Computed values

the reactant complex of the gas-phase ligand exchange Rh(CH3)F5 + Al(CH3)3 → Rh(CH3)2F4 + Al(CH3)2F, quartet
functional: ωB97X-D3(BJ)
r(Rh–F) of the scissile bond: 2.24 Å
Mayer bond order (MBO) of the Rh–F bond cleaved during the reaction: 0.22
r(Al–C) of the scissile bond: 1.95 Å
Mayer bond order (MBO) of the Al–C bond cleaved during the reaction: 1.10
Rh–C distance (bond formed in the reaction): 4.22 Å
Mayer bond order (MBO) of the Rh–C bond created during the reaction: 0.00